Calculations on ordered Ta$_{0.5}$Nb$_{0.5}$Sn$_{2}$ (space group I422, no. 97) with PET-OMat-S (machine-learned potential) yield a bulk modulus K of 87 GPa.